formula	space group	system	functional	remark	result
PbIrZrLi	No. 216	-	mTASK	-	electron effective mass 0.38 m_0
PtSrTe	No. 109	-	r²SCAN+SOC	-	formation energy -1.16 eV per atom
RbAgH2I4	I222	-	GGA-PBEsol	-	atomic volume 33.0 A^3/atom
PbZrBa2O6	No. 225	+0.5% uniaxial deformation along [111]	GGA-PBEsol	-	atomic volume 15.1 A^3/atom
Ti2NbBi	P4/mmm	-	HSE12s	-	elastic constant C13 81.25 GPa; elastic constant C33 267.1 GPa; elastic constant C44 64.79 GPa; νH 0.284; longitudinal sound velocity vl (polycrystalline) 5.065 km s⁻¹; polycrystalline shear wave velocity 2.780 km s⁻¹
ZnCoSc	No. 74	-	GGA-PBEsol	-	formation energy -0.34 eV per atom
Sc2AlN3	P-3m1	-0.5% biaxial strain in the (0001) plane	r²SCAN	-	relative change in the (0001) interplanar spacing 0.184 %
SrZnO2 (strontium zinc oxide)	No. 123	-	GGA-PBEsol	-	bulk modulus K 109 GPa
SnHfS4	No. 12	-	r²SCAN+D3(BJ)	without LO-TO splitting	highest Γ-point phonon frequency 337 cm⁻¹
2H-SiC	P63mc	+1.6% uniaxial strain along [1-100]	GGA-PBEsol	-	ΔE vs. the undeformed cell 3.760 meV atom⁻¹; uniaxial stress σ (positive in tension) 7.477 GPa
BeHgS2	Cm	+0.75% biaxial strain in the (001) plane	DFT-LDA	-	computed lowest direct bandgap 1.012 eV
LaYSe3	Pnma	-	r²SCAN	-	lowest optical-branch frequency at the BZ center (negative for an imaginary mode) 23.14 cm⁻¹; mean high-frequency relative permittivity 7.041; mean long-wavelength refractive index 2.654
RuPtGa2	P4/mmm	-	HSE	doubtful	average Fermi velocity 9.352 10⁵ m/s
Li2BaSrSb2	P-4m2	-	GGA-PBEsol	-	hole effective mass mh* harmonically averaged over directions 1.011 m_0
Zr2TiHfS2Se6	No. 1	-	DFT-LDA	doubtful: it includes the strain energy of another functional's geometry	formation energy -1.33 eV per atom
ordered AlP0.5Sb0.5	No. 160	biaxially strained by -1.5% in the (10-10) plane	MS1	-	ΔE vs. the undeformed cell 5.215 meV atom⁻¹; average in-plane stress (tensile positive) -2.239 GPa